With HSE06, we obtain for a La substitutional on Hf complexed with a W substitutional on Hf in monoclinic hafnium oxide (energetically preferred configuration in each charge state) (remark: not checked against measurements) a min eig(Pij), elastic dipole tensor, q = +1, EF − E_VBM = 0 (positive for expansion) of 6.5 eV, a second-largest principal value of the elastic dipole tensor Pij at q = +1 with the Fermi level at the valence band edge (positive sign for expansion) of 14.9 eV and a P_max(q = +1, EF = E_VBM), largest eigenvalue of the elastic dipole tensor (positive = expansion) of 17.6 eV. With r2SCAN, we obtain for N on O's site next to interstitial H in θ-Al2O3 (C2/m) (in its lowest form at each charge) (remark: not checked against measurements) a lowest eigenvalue of the elastic dipole tensor in charge state 0 (positive for lattice expansion) of 2.6 eV, a second-largest principal component of the elastic dipole tensor for charge state 0 (positive if the defect expands the lattice) of 4.2 eV and a largest eigenvalue of the defect force-dipole tensor at charge 0 (positive when the defect expands the lattice) of 7.0 eV. Calculations on a Li substitutional on Ga complexed with a Sn substitutional on Ga in α-gallium nitride (energetically preferred configuration in each charge state) with HSE06 (remark: not checked against measurements) yield a lowest eigenvalue of the elastic dipole tensor in charge state 0 (positive for lattice expansion) of 8.3 eV, a second-largest principal component of the elastic dipole tensor for charge state 0 (positive if the defect expands the lattice) of 9.4 eV and a largest eigenvalue of the defect force-dipole tensor at charge 0 (positive when the defect expands the lattice) of 11.7 eV. Calculations on a N substitutional on P complexed with a Si substitutional on Ga in zinc-blende gallium phosphide (energetically preferred configuration in each charge state) with r2SCAN (remark: not checked against measurements) yield a min eig(Pij), elastic dipole tensor, q = -1, EF − E_VBM = 0 (positive for expansion) of -19.4 eV, a second-largest principal value of the elastic dipole tensor Pij at q = -1 with the Fermi level at the valence band edge (positive sign for expansion) of -14.2 eV and a P_max(q = -1, EF = E_VBM), largest eigenvalue of the elastic dipole tensor (positive = expansion) of 2.5 eV. Calculations on an Al substitutional on Si complexed with an Al substitutional on Si in 4H-silicon carbide (energetically preferred configuration in each charge state) with HSE06 (remark: not checked against measurements) yield a min eig(Pij), elastic dipole tensor, q = -1, EF − E_VBM = 0 (positive for expansion) of 2.1 eV, a second-largest principal value of the elastic dipole tensor Pij at q = -1 with the Fermi level at the valence band edge (positive sign for expansion) of 13.2 eV and a P_max(q = -1, EF = E_VBM), largest eigenvalue of the elastic dipole tensor (positive = expansion) of 16.7 eV. Calculations on Al at an interstitial site in α-quartz germanium dioxide (P3121) (in the lowest-energy configuration along its migration path) with HSE06 (remark: a rival form or path lies close; not checked against measurements) yield a min eig(Pij), elastic dipole tensor, q = +3, EF − E_VBM = 0 (positive for expansion) of -2.1 eV, a second-largest principal value of the elastic dipole tensor Pij at q = +3 with the Fermi level at the valence band edge (positive sign for expansion) of -0.5 eV and a P_max(q = +3, EF = E_VBM), largest eigenvalue of the elastic dipole tensor (positive = expansion) of 1.4 eV. Calculations on a S substitutional on N complexed with a Zr substitutional on Al in wurtzite aluminum nitride (energetically preferred configuration in each charge state) with r2SCAN (remark: not checked against measurements) yield a min eig(Pij), elastic dipole tensor, q = -1, EF − E_VBM = 0 (positive for expansion) of 25.4 eV, a second-largest principal value of the elastic dipole tensor Pij at q = -1 with the Fermi level at the valence band edge (positive sign for expansion) of 33.0 eV and a P_max(q = -1, EF = E_VBM), largest eigenvalue of the elastic dipole tensor (positive = expansion) of 35.0 eV. With HSE06, we obtain for substitutional Au complexed with substitutional S in c-silicon (energetically preferred configuration in each charge state) (remark: the spin is unsure) a min eig(Pij), elastic dipole tensor, q = +1, EF − E_VBM = 0 (positive for expansion) of -0.8 eV, a second-largest principal value of the elastic dipole tensor Pij at q = +1 with the Fermi level at the valence band edge (positive sign for expansion) of -0.8 eV and a P_max(q = +1, EF = E_VBM), largest eigenvalue of the elastic dipole tensor (positive = expansion) of 7.6 eV. Calculations on a Mg substitutional on Hf complexed with a W substitutional on Hf in HZO (Pc) (ordered phase of the alloy, minimum-energy defect configuration at each q) with DD-r²SCAN (remark: the supercell may bias an open shell's anisotropy; not checked against measurements) yield a min eig(Pij), elastic dipole tensor, q = -1, EF − E_VBM = 0 (positive for expansion) of -6.8 eV, a second-largest principal value of the elastic dipole tensor Pij at q = -1 with the Fermi level at the valence band edge (positive sign for expansion) of -4.2 eV and a P_max(q = -1, EF = E_VBM), largest eigenvalue of the elastic dipole tensor (positive = expansion) of -1.2 eV. With HSE06, we obtain for Ta on Zr's site next to interstitial O in monoclinic ZrO2 (P21/c) (in its lowest form at each charge) (remark: not checked against measurements) a min eig(Pij), elastic dipole tensor, q = -1, EF − E_VBM = 0 (positive for expansion) of -8.8 eV, a second-largest principal value of the elastic dipole tensor Pij at q = -1 with the Fermi level at the valence band edge (positive sign for expansion) of -4.2 eV and a P_max(q = -1, EF = E_VBM), largest eigenvalue of the elastic dipole tensor (positive = expansion) of 1.8 eV. Calculations on Ga on In's site next to interstitial F in bixbyite In2O3 (Ia-3) (in its lowest form at each charge) with HSE06 (remark: not checked against measurements) yield a min eig(Pij), elastic dipole tensor, q = -1, EF − E_VBM = 0 (positive for expansion) of -5.2 eV, a second-largest principal value of the elastic dipole tensor Pij at q = -1 with the Fermi level at the valence band edge (positive sign for expansion) of -0.8 eV and a P_max(q = -1, EF = E_VBM), largest eigenvalue of the elastic dipole tensor (positive = expansion) of 1.4 eV.